Computed values

formula	system	theory	remark	result
O2* dissociation to 2 O* on Rh(211) + 1.7 hfac/nm²	1.78 nm² cell, hfac: hexafluoroacetylacetonate	harmonic transition-state theory on optB88-vdW//rev-vdW-DF2	the same calculation in rev-vdW-DF2 missed its lab check on clean surfaces' barriers; the layer has a lower arrangement that the search missed; the search may have missed a lower arrangement of the layer; any barrier to entering the layer is left out	decadic logarithm of the reactive sticking coefficient at 300 °C in the absence of blocking by the layer 0.0
MoCl4(ads) → MoCl3(ads) + Cl(ads) on Mo(321) at a Si precoverage of 5.4 nm⁻²	simulation cell of 1.11 nm² in the surface plane	harmonic transition-state theory on r2SCAN+rVV10//rev-vdW-DF2	the same calculation in rev-vdW-DF2 missed its lab check on clean surfaces' barriers; may be too fast, as any rise to the separated fragments isn't counted	base-10 logarithm of the reactive sticking coefficient at 300 °C 0.0
dissociation of adsorbed CH3OH into CH3O* and H* on Ru(0001) carrying 0.6 p-cymene per nm²	1.59 nm² cell, cymene: p-cymene	harmonic transition-state theory on rev-vdW-DF2	this method missed its lab check on clean surfaces' barriers; any barrier to entering the layer is left out	decadic logarithm of the reactive sticking coefficient at 300 °C in the absence of blocking by the layer -1.8
CH3OH(ads) → CH2OH(ads) + H(ads) on Ir(111) at a Cl precoverage of 7.8 nm⁻²	simulation cell of 1.03 nm² in the surface plane	harmonic transition-state theory on RPBE//rev-vdW-DF2	the barrier may be too high, as the path starts above the reactants' lowest state; the layer rearranges into a higher form than its reference, and a lower one may exist; the search may have missed a lower arrangement of the layer	decadic logarithm of the reactive sticking coefficient at 300 °C in the absence of blocking by the layer -16.6
Al(CH3)2Cl* → Al(CH3)Cl* + CH3* on the (001) face of θ-CuAl2, Al-terminated, with 2.2 hfac nm⁻² preadsorbed	1.83 nm² cell, hfac: hexafluoroacetylacetonate	harmonic transition-state theory on r2SCAN+rVV10//rev-vdW-DF2	the same calculation in rev-vdW-DF2 missed its lab check on clean surfaces' barriers; the layer has a lower arrangement that the search missed; counts from the reactant's rearranged layer; the top may be too high, as its layer is in a higher form than the reactant's; the search may have missed a lower arrangement of the layer; may be too fast, as any rise to the separated fragments isn't counted	decadic logarithm of the reactive sticking coefficient at 300 °C in the absence of blocking by the layer -2.3
Co(CO)4* → Co(CO)3* + CO* on CH3-precovered (5.1 nm⁻²) Co/Si-terminated CoSi(100)	simulation cell of 1.17 nm² in the surface plane	harmonic transition-state theory on RPBE//rev-vdW-DF2	the barrier may be too low, as DFT didn't follow the whole path; no saddle was found on the path; may be too fast, as any rise to the separated fragments isn't counted	decadic logarithm of the reactive sticking coefficient at 300 °C in the absence of blocking by the layer -4.8